According to revPBE, Sn$_{4}$InSb$_{3}$Se$_{10}$ [Pm] (remark: doubtful: it includes the strain energy of another functional's geometry) has an energy of mixing from Sn2Sb2Se5 and Sn2In2Se5 in the Cm structure of 2.541 meV/atom.